{"formula": "K3TlBr6", "sg": "P21/c", "xc": "r2SCAN+rVV10 shifted to the HSE06 gap", "onset of direct absorption at 1 per μm [eV]": 3.00, "computed onset above band gap [eV]": 0.09, "onset of direct absorption at 10 per μm [eV]": 3.12, "direct absorption at 589 nm [per μm]": 0.00, "efficiency of an ideal solar cell 0.5 μm thick by direct absorption [%]": 4.5}